First-principles data

With r2SCAN, we obtain for Zr3CuS (Cmcm, orthorhombic) a bulk modulus B of 128 GPa.
With r2SCAN+rVV10, we obtain for Sr8SiTe5Br2 (I4/mmm, tetragonal) a bulk modulus B of 34 GPa.